Simulation summary

DFT (PBEsol) predicts that Sc2O2S (I4/mmm) has a mean electron mass of 4.67 m_e.
GFN1-xTB (tight binding) predicts that ScGa3O6 (Cm) has a volume of 10 Å³/atom.
DFT (PBEsol) predicts that YTlBr4 (Cmmm) (+2.25% uniaxial deformation along [001]) has a mean electronic relative permittivity of 3.833.
DFT (r2SCAN) gives Sc2InN3 (P-3m1) ((10-10) plane strained biaxially by -1%) a lattice constant c of 15.48 Å, a density of 5.877 g/cm³, a mean distance to the nearest neighbour of 2.245 Å, a shortest distance from N to its first shell of neighbours of 2.228 Å, a longest distance from N to its first shell of neighbours of 2.320 Å and a strain normal to the (10-10) plane of 0.536 %.
PBE+U gives Gd3MnFeC6 (P63/m) a volume of 13 Å³/atom.
rSCAN gives simple cubic elemental bismuth a density of states within about 0.2 eV of the Fermi level of 0.520 states/eV per atom and a mean Fermi velocity of 17.63 10⁵ m/s.
DFT (PBE) gives SrF2 (strontium difluoride) (Pnma) (+2.4% shear deformation between [001] and [010]) an energy relative to the unstrained cell of 0.168 meV/atom and a shear stress of 0.145 GPa.
r2SCAN+rVV10 gives SnCdO2 (P4mm) a calculated band gap of 0.7 eV.
DFT (LDA) predicts that a freestanding sheet of RuNiCl6 (ε_biax = -1% in plane) has an ionization energy of 6.2 eV.
DFT (PBE) predicts that IrNi2Si6 (P-3m1) has a density of states within about 0.2 eV of the Fermi level of 0.281 states/eV per atom.
PET-OMat-S (machine-learned potential) predicts that half-Heusler ZrCoAs has a longitudinal speed of sound in a polycrystal of 5.698 km/s, a transverse speed of sound in a polycrystal of 3.329 km/s and an elastic Debye temperature of 431.2 K.
DFT (PBE) predicts that Ge9Si5 (R3m) (+0.8% biaxial strain in the (0001) plane) has a volume of 23 Å³/atom.
vdW-DF-cx predicts that VTaNbC3 (P-3m1) (P-3m1 order with 0% unlike pairs) (remark: doubtful: it includes the strain energy of another functional's geometry) has an energy of formation of -0.6 eV/atom.
DFT (PBEsol) predicts that Pt2AgCu3 (Pm) has a lattice constant a of 4.667 Å, a lattice constant b of 2.704 Å, a lattice constant c of 6.481 Å, a density of 13.98 g/cm³, a mean distance to the nearest neighbour of 2.594 Å and a β of the conventional cell of 90.61 °.
DFT (PBE) predicts that Pb3Zr2TiO9 (Amm2) ((100) plane strained biaxially by -1.5%) (remark: doubtful) has a mean electron mass of 1.69 m_e.
PBE+U gives NaTlCr4O8 (Pmmn) a lattice constant a of 5.985 Å, a lattice constant b of 11.27 Å and a lattice constant c of 5.183 Å.